First-principles data

## BFeNi (Pmma, No. 51), neutral $\mathrm{v_{Fe}}$ (11-fold site), 36 atoms/cell
r²SCAN results
electronic density of states near the Fermi level (within about 0.4 eV): 0.587 states/eV per atom
electron spin polarization in an energy window around E$_{F}$: -51.70 %
total spin moment per cell: 30.92 Bohr magnetons
maximum site-projected spin moment: 2.850 Bohr magnetons